Calculated properties

| formula | case | functional | remark | result |
|---|---|---|---|---|
| amorphous In-Ga-Zn oxide (In:Ga:Zn = 2:1:1) | O atom (neighbours Ga at 1.92 Å (which has 5 O), In at 2.22 Å (6 O), In at 2.32 Å (6 O), In at 2.39 Å (5 O); 2.55 Å from the defect) at interstitial H (charge 0; as H on metal; nearest metals Ga at 1.9 Å, Zn at 2.6 Å, Ga at 2.7 Å, Ga at 2.8 Å and In at 2.9 Å) | DFT (r2SCAN) | a learned potential made the glass; this form is never the stable one in HSE06 | ¹⁷O isotropic hyperfine coupling constant -9.1 MHz; oxygen-17 principal hyperfine parameter A of smallest magnitude -2.7 MHz; principal ¹⁷O HFCC (middle in magnitude) -2.9 MHz; largest-magnitude principal value of the ¹⁷O hyperfine tensor -21.7 MHz |
| amorphous InGaZnO4 (cooled at 270 K/ps) | O atom (bonded to 2 In, 1 Ga and 1 Zn; 2.96 Å from the defect) at interstitial H (charge -1; as H on metal; nearest metals Zn at 1.7 Å, In at 1.8 Å, Zn at 2.9 Å, Ga at 3.2 Å and In at 3.4 Å) | DFT (r2SCAN) | not checked against measurements; a learned potential made the glass; usually not the lowest form at this charge; includes a lasting rearrangement of the glass; without the cell's charged background, about 0.2 eV higher per unit of positive charge; with the core hole its sign may differ | initial-state O 1s binding energy relative to the average for oxygen in the defect-free film -0.02 eV; ΔEB(O 1s, initial state) with respect to the same site in the defect-free cell 0.22 eV |
| α-cristobalite SiO2(101) with 4.9 single silanols per nm² | reaction O-H* + SiMe3(NMe2) → O-SiMe3* + HNMe2 (first ligand exchange), 1.63 nm² cell | ωB97M-V//r2SCAN+rVV10 | r2SCAN+rVV10 missed its lab check on barriers | transition-state energy relative to the adsorbed state 0.56 eV; ETS − E(separated reactants) -0.41 eV; Eb,rev referenced to the adsorbed products 1.34 eV; energetic span of the reaction path, desorption included (largest rise from any state to a later one) 0.76 eV |
| bare Co(0001) | reaction CoCp2 → C10H9Co* + H* (by C-H scission; CoCp2 = bis(cyclopentadienyl)cobalt) at a full inhibitor layer of aniline (bound by aniline → C6H6N* + ½ H2; 2.0 per nm²), less one molecule per cell,, 1.47 nm² cell | r2SCAN+rVV10 | not checked against measurements; an unconfirmed saddle | energy of the transition state with respect to the separated reactants -0.66 eV; ΔE‡ (from the adsorbed state) 0.37 eV; transition-state energy difference between the inhibited and uninhibited surfaces (inhibited − uninhibited, each at its best site) 0.35 eV |
| gaseous La(iPrCp)3⁺ | doublet, rearranged, cation of: tris(isopropylcyclopentadienyl)lanthanum | ωB97X-D3(BJ) | - | smallest La–C separation 2.717 Å |
| gas-phase reaction CdI → Cd + I | - | ωB97M(2)//PBE0-D3(BJ) | - | DH_298 (bond dissociation enthalpy) 99.2 kJ/mol |
| reaction Co(CH2CHCH2)* → Co* + CH2CHCH2* on Si-terminated CoSi2(111) precovered with 16.1 Si per nm² | 1.12 nm² cell | rev-vdW-DF2 | this method puts whole depositions too far uphill | reaction energy relative to isolated adsorbed species, without coadsorbate interactions 0.28 eV |
| substitutional Cl at the O site in a-InGaZnO with In:Ga:Zn = 3:2:1 | at an O site originally bonded to Ga at 1.88 Å, Zn at 1.98 Å, In at 2.36 Å, In at 2.58 Å | DFT (r2SCAN) | a learned potential made the glass; not checked against measurements; one site in one model; in a larger cell the conduction band may take its electrons; includes a lasting rearrangement of the glass | (+1/-1) thermodynamic transition level below the conduction band edge -0.98 eV |